{"formula": "V6NiGe", "sg": "Pm-3", "xc": "DFT (r2SCAN)", "nearest neighbours (V–V) [Å]": 2.29, "nearest neighbours (V–Ni) [Å]": 2.61, "nearest neighbours (V–Ge) [Å]": 2.63}
{"formula": "YTiZn2", "sg": "P4/mmm, no. 123", "xc": "DFT (r2SCAN)", "nearest neighbours (Ti–Zn) [Å]": 2.75, "nearest neighbours (Y–Zn) [Å]": 3.07}
{"formula": "La4SbTe3", "sg": "I4/mmm, no. 139", "xc": "r²SCAN+rVV10", "nearest neighbours (La–Sb) [Å]": 3.19, "nearest neighbours (La–Te) [Å]": 3.24}
{"formula": "Mg5Ag3In", "sg": "P63/mcm, no. 193", "xc": "DFT (r2SCAN)", "nearest neighbours (Mg–Ag) [Å]": 2.72, "nearest neighbours (In–In) [Å]": 2.96, "nearest neighbours (Mg–Mg) [Å]": 2.96}
{"formula": "Mg2In9Sn", "sg": "P4/mmm, no. 123", "xc": "DFT (r2SCAN)", "nearest neighbours (In–In) [Å]": 3.23, "nearest neighbours (In–Sn) [Å]": 3.23, "nearest neighbours (Mg–In) [Å]": 3.23}
{"formula": "Na2TiO2F", "sg": "C2/m", "xc": "r²SCAN+U", "nearest neighbours (Ti–O) [Å]": 2.03, "nearest neighbours (Na–F) [Å]": 2.26, "nearest neighbours (Na–O) [Å]": 2.40}
{"formula": "C13H8N4S4", "sg": "C2/c, no. 15", "xc": "r²SCAN+rVV10", "nearest neighbours (C–H) [Å]": 1.09, "nearest neighbours (C–N) [Å]": 1.16, "nearest neighbours (C–C) [Å]": 1.39, "nearest neighbours (C–S) [Å]": 1.72}
{"formula": "InMoO4", "sg": "P-3m1", "xc": "r²SCAN+U", "nearest neighbours (Mo–O) [Å]": 1.72, "nearest neighbours (In–O) [Å]": 2.13}
{"formula": "C3F4", "sg": "Pbcn, no. 60", "xc": "r²SCAN+rVV10", "nearest neighbours (C–F) [Å]": 1.30}
{"formula": "Zr3Pd2Zn", "sg": "P4mm", "xc": "DFT (r2SCAN)", "nearest neighbours (Pd–Zn) [Å]": 2.68, "nearest neighbours (Zr–Pd) [Å]": 2.86, "nearest neighbours (Zr–Zn) [Å]": 2.88}
{"formula": "NaBa2PuO6", "sg": "Fm-3m, no. 225", "xc": "r²SCAN+U", "nearest neighbours (Pu–O) [Å]": 1.99, "nearest neighbours (Na–O) [Å]": 2.27, "nearest neighbours (Ba–O) [Å]": 3.02}
{"formula": "Y2Co3P4", "sg": "P-4m2, no. 115", "xc": "DFT (r2SCAN)", "nearest neighbours (Co–P) [Å]": 2.19, "nearest neighbours (Y–Co) [Å]": 2.89}
{"formula": "TiNbMnFe", "sg": "P4mm, no. 99", "xc": "DFT (r2SCAN)", "nearest neighbours (Nb–Mn) [Å]": 2.60, "nearest neighbours (Ti–Fe) [Å]": 2.60, "nearest neighbours (Ti–Mn) [Å]": 2.60}
{"formula": "Y4InSi3", "sg": "Pmm2, no. 25", "xc": "DFT (r2SCAN)", "nearest neighbours (Si–Si) [Å]": 2.55, "nearest neighbours (In–Si) [Å]": 2.68, "nearest neighbours (Y–Si) [Å]": 2.95}
{"formula": "CrZr2S4", "sg": "C2/m, no. 12", "xc": "DFT (r2SCAN)", "nearest neighbours (Cr–S) [Å]": 2.46, "nearest neighbours (Zr–S) [Å]": 2.56}
{"formula": "Eu3Ga2As4", "sg": "C2/c, no. 15", "xc": "r²SCAN+rVV10", "nearest neighbours (Ga–As) [Å]": 2.45, "nearest neighbours (Eu–As) [Å]": 2.96}
{"formula": "NiSn3", "sg": "P63/m, no. 176", "xc": "DFT (r2SCAN)", "nearest neighbours (Ni–Sn) [Å]": 2.72}
{"formula": "Ba2CrS4", "sg": "Pnma, no. 62", "xc": "r²SCAN+rVV10", "nearest neighbours (Cr–S) [Å]": 2.14, "nearest neighbours (Ba–S) [Å]": 3.13}
{"formula": "HfPdCuSi2", "sg": "I-4m2, no. 119", "xc": "DFT (r2SCAN)", "nearest neighbours (Si–Si) [Å]": 2.27, "nearest neighbours (Cu–Si) [Å]": 2.39, "nearest neighbours (Pd–Si) [Å]": 2.39, "nearest neighbours (Hf–Si) [Å]": 2.90}
{"formula": "LuFeO3", "sg": "P63cm", "xc": "r²SCAN+U", "nearest neighbours (Fe–O) [Å]": 1.93, "nearest neighbours (Lu–O) [Å]": 2.22}
{"formula": "ZrTe4Cl6", "sg": "P-1, no. 2", "xc": "r²SCAN+rVV10", "nearest neighbours (Zr–Cl) [Å]": 2.45, "nearest neighbours (Te–Te) [Å]": 2.70}
{"formula": "BiMgIn2O6", "sg": "R3, no. 146", "xc": "DFT (r2SCAN)", "nearest neighbours (Mg–O) [Å]": 2.11, "nearest neighbours (In–O) [Å]": 2.13, "nearest neighbours (Bi–O) [Å]": 2.21}
{"formula": "Na2MnSiO4(CO3)", "sg": "P21/m, no. 11", "xc": "r²SCAN+U", "nearest neighbours (C–O) [Å]": 1.23, "nearest neighbours (Si–O) [Å]": 1.62, "nearest neighbours (Mn–O) [Å]": 1.86, "nearest neighbours (Na–O) [Å]": 2.25}
{"formula": "AgCuZrTe3", "sg": "C2/m, no. 12", "xc": "r²SCAN+rVV10", "nearest neighbours (Cu–Te) [Å]": 2.58, "nearest neighbours (Ag–Te) [Å]": 2.75, "nearest neighbours (Zr–Te) [Å]": 2.78}